Calculated properties

r2SCAN gives CeZnSiH in P3m1 a calculated energy gap Eg in the insulating spin channel of 0.42 eV.
r2SCAN predicts that Y6PtO12 in R-3 has a calculated energy gap Eg in the insulating spin channel of 3.09 eV.
r²SCAN+rVV10 predicts that Rb2KAs2 in C2/c has a calculated energy gap Eg in the insulating spin channel of 0.78 eV.
r²SCAN+U predicts that La2NiFeO6 in C2/m has a calculated energy gap Eg in the insulating spin channel of 2.78 eV.
r2SCAN predicts that Li3CuU2Se6 in P-1 has a calculated energy gap Eg in the insulating spin channel of 2.18 eV.
r²SCAN+U gives Rb3Cu2F6 in I4/mmm a calculated energy gap Eg in the insulating spin channel of 2.99 eV.
r2SCAN gives double perovskite Ba2ZnOsO6 a calculated energy gap Eg in the insulating spin channel of 2.02 eV.
r²SCAN+U gives Cr4O7 in P-1 a calculated energy gap Eg in the insulating spin channel of 3.98 eV.
r²SCAN+U+rVV10 predicts that CsHgFe2Cl8 in C2 has a calculated energy gap Eg in the insulating spin channel of 3.14 eV.
r²SCAN+rVV10 predicts that FrAmS2 in R-3m has a calculated energy gap Eg in the insulating spin channel of 3.12 eV.
r²SCAN+rVV10 predicts that PaS3 in P2_1/m has a calculated energy gap Eg in the insulating spin channel of 1.34 eV.
r2SCAN gives NaMnZrS3 in Cmcm a calculated energy gap Eg in the insulating spin channel of 1.02 eV.